DFT results

- Si0.5Ge0.5(100)-(2×1), with one H on each dimer atom, etch step (*Ge)2(*SiH)GeH + H2O2(g) → (*Ge)(*SiH)GeH(OH) + *Ge(OH) (H2O2 breaking the Ge-Ge back bond), 1.22 nm² cell: r²SCAN+rVV10 (remark: not checked against measurements; one random arrangement of the alloy; other bonds change too) reaction energy (from the separated reactants to the product) -2.81 eV
- Ta segregant at the Ti-terminated Mo(110)/TiN(111) coincidence interface, interfacial solute density of one atom per 0.98 nm², 14:13 surface cells in coincidence at 0.8°, TiN side strained by 0.2% and -2.7%: r2SCAN (remark: not checked against measurements; an idealized interface, with no sites tried inside the TiN) free-surface segregation energy from a substitutional site in bulk Mo (negative if bound) (solute on the Mo fracture surface) -0.01 eV
- Ru-decorated Σ11 (113)[1-10] STGB of FCC Cu, solute in place of Cu, solute density per area 1.18 nm⁻²: r2SCAN (remark: the solute's site lies off the boundary plane) shortest Ru-Cu distance 2.56 Å, Bader charge of the Ru solute -0.22 e, expansion normal to the boundary, relative to the clean one 0.01 Å
- diffusion of the Si vacancy along the coincidence interface of tetragonal WSi2(110) with Ti-terminated TiN(111), surface cell ratio 4:9, misorientation 0.2°, ε1 = 1.2% and ε2 = 0.4% in TiN: RPBE (remark: the same calculation in r2SCAN missed its lab check; an idealized interface) segregation energy from the same defect in bulk WSi2 (negative if bound) -0.93 eV
- low-density amorphous structure of InGaZnO4 at 5.53 grams per cubic centimetre, Zn atom (neighbours O at 1.93, 1.95 and 1.95 Å; nearest metal Ga at 2.70 Å; 2.26 Å from the defect) at an O vacancy (charge +1; the missing O was bonded to 2 Ga and 3 Zn; nearest metals Ga at 1.6 Å, Zn at 2.3 Å, Zn at 2.4 Å, Ga at 2.4 Å and Zn at 2.4 Å): r2SCAN (remark: a learned potential made the glass; this form is never the stable one in HSE06) net s spin on the atom (in its PAW sphere) 0.001 electrons, net p spin on the atom (in its PAW sphere) 0.005 electrons, net d spin on the atom (in its PAW sphere) 0.015 electrons
- gas-phase dissociation Ta(NEtMe)2 → Ta(NEtMe) + NEtMe: r²SCAN-D4//ωB97X-D3(BJ) (remark: not checked against measurements) bond dissociation energy at 0 K 3.85 eV
- amorphous InGaZnO_x (In/Ga/Zn molar ratio 3/1/1), Zn atom (with a share of the trapped electrons; neighbours O at 1.97, 1.98 and 2.12 Å; nearest metal Ga at 2.33 Å; 3.91 Å from the defect) at interstitial H (charge -1; as a hydroxyl; nearest metals In at 2.6 Å, In at 2.6 Å, In at 3.2 Å, Ga at 3.3 Å and Zn at 3.7 Å): r2SCAN (remark: not checked against measurements; a learned potential made the glass; metals trap two of the electrons, and in HSE06 such forms are almost never as stable as charge +1; without the cell's charged background, about 0.2 eV higher per unit of positive charge; with the core hole its sign may differ) initial-state Zn 1s binding-energy shift (relative to its element's mean in the defect-free film) 0.58 eV, initial-state Zn 1s binding-energy shift (relative to the same atom without the defect) 0.42 eV
- amorphous Al3O3N, one H2 molecule, at one cell's bottleneck, in a ring of 5 Al, 2 N and 3 O atoms, centred 1.67 Å from the nearest atom of the undisturbed glass, closest contact H to O 1.71 Å: r²SCAN+rVV10 (remark: not checked against measurements; a learned potential made the glass; bonds of the glass change; for the intact gas, which may also react with the glass) barrier to permeation (highest point of the easiest path through the glass, relative to the free gas) 2.21 eV, barrier to diffusion (highest point of the easiest path through the glass, relative to the lowest site) 1.80 eV, zero-point correction to the barrier to permeation 0.21 eV